Simulation summary

According to DFT-r2SCAN, Ta2NbPt8 (No. 12) has a unscreened plasma energy of free electrons of 2.59 eV, a least unscreened plasma energy over polarisations of 2.14 eV, a lowest plasmon of 13.39 eV, a sunlight absorbed by an opaque piece of 42 %, a daylight through a 10 nm film of 16 % and a width of hyperbolic range of 0.00 eV. At the DFT-r2SCAN level, Ca5Pd6Ge6 (Im-3m) shows a unscreened plasma energy of free electrons of 3.90 eV, a lowest plasmon of 13.98 eV, a sunlight absorbed by an opaque piece of 51 %, a daylight through a 10 nm film of 26 % and a mean interband ε2 from 800 to 2500 nm of 19. According to DFT-r2SCAN, Zr6CoBi2 (P-62m) has a unscreened plasma energy of free electrons of 3.08 eV, a least unscreened plasma energy over polarisations of 1.72 eV, a lowest plasmon of 17.01 eV, a sunlight absorbed by an opaque piece of 46 %, a daylight through a 10 nm film of 25 % and a width of hyperbolic range of 0.00 eV. At the DFT-r2SCAN level, Mg2Co (No. 140) shows a unscreened plasma energy of free electrons of 4.83 eV, a least unscreened plasma energy over polarisations of 4.76 eV, a lowest plasmon of 12.07 eV, a sunlight absorbed by an opaque piece of 38 %, a daylight through a 10 nm film of 24 % and a width of hyperbolic range of 0.00 eV. According to DFT-r2SCAN, ScAu2Al2 (No. 129) has a unscreened plasma energy of free electrons of 5.38 eV, a least unscreened plasma energy over polarisations of 4.71 eV, a lowest plasmon of 10.93 eV, a plasmonic quality −ε1/ε2 at 633 nm of 0.04, a sunlight absorbed by an opaque piece of 39 % and a daylight through a 10 nm film of 29 %. At the DFT-r2SCAN level, MgCoB (No. 129) shows a unscreened plasma energy of free electrons of 3.96 eV, a least unscreened plasma energy over polarisations of 2.99 eV, a lowest plasmon of 11.54 eV, a plasmonic quality −ε1/ε2 at 633 nm of 0.17, a sunlight absorbed by an opaque piece of 43 % and a daylight through a 10 nm film of 29 %. According to DFT-r2SCAN, Pd8Pt2Sn (No. 12) has a unscreened plasma energy of free electrons of 3.97 eV, a least unscreened plasma energy over polarisations of 3.63 eV, a lowest plasmon of 22.10 eV, a plasmonic quality −ε1/ε2 at 633 nm of 0.77, a sunlight absorbed by an opaque piece of 27 % and a daylight through a 10 nm film of 23 %. According to DFT-r2SCAN, BaPdIn6 (P4/mmm) has a unscreened plasma energy of free electrons of 5.14 eV, a least unscreened plasma energy over polarisations of 3.45 eV, a lowest plasmon of 11.01 eV, a plasmonic quality −ε1/ε2 at 633 nm of 0.11, a sunlight absorbed by an opaque piece of 36 % and a daylight through a 10 nm film of 20 %. At the DFT-r2SCAN level, Sc4Pt2CuAu (No. 166) shows a unscreened plasma energy of free electrons of 4.82 eV, a lowest plasmon of 12.28 eV, a plasmonic quality −ε1/ε2 at 633 nm of 0.79, a sunlight absorbed by an opaque piece of 38 %, a daylight through a 10 nm film of 60 % and a width of hyperbolic range of 0.00 eV. At the DFT-r2SCAN level, Ag3In (No. 59) shows a unscreened plasma energy of free electrons of 8.05 eV, a least unscreened plasma energy over polarisations of 7.78 eV, a plasmonic quality −ε1/ε2 at 633 nm of 2.6, a sunlight absorbed by an opaque piece of 19 %, a daylight through a 10 nm film of 45 % and a width of hyperbolic range of 0.00 eV. At the DFT-r2SCAN level, LaRhGe2 (Immm) shows a unscreened plasma energy of free electrons of 2.85 eV, a least unscreened plasma energy over polarisations of 1.58 eV, a lowest plasmon of 14.96 eV, a sunlight absorbed by an opaque piece of 49 %, a daylight through a 10 nm film of 26 % and a width of hyperbolic range of 0.00 eV. At the DFT-r2SCAN level, TiNbSn (No. 194) shows a unscreened plasma energy of free electrons of 3.73 eV, a least unscreened plasma energy over polarisations of 3.16 eV, a lowest plasmon of 17.96 eV, a sunlight absorbed by an opaque piece of 43 %, a daylight through a 10 nm film of 21 % and a width of hyperbolic range of 0.00 eV.